NbPtCu$_4$ (space group F$\bar{4}$3m, cubic), $\mathrm{Zn_{Cu}}$, 1 of 16 replaced
functional: BLYP
remark: doubtful: it includes the strain energy of another functional's geometry
energy of substitution: -0.10 eV

NpB$_2$C (space group R$\bar{3}$m, rhombohedral), $\mathrm{F_{B}}$, 1 of 12 replaced
functional: DFT (PBEsol)
energy of substitution: 1.26 eV